First-principles data

an MFM capacitor at 0 V (ferroelectric: tetragonal P4mm PbTiO3 (001), both electrodes: Au (001)) (17 cation planes thick, ending in PbO, fcc Au strained to fit the film, abrupt single-domain model) was studied in r2SCAN+rVV10 (remark: not checked against measurements; the electrode is strained by up to 5.7%), where its film-center-to-bulk ratio of out-of-plane polarization equals 74 %.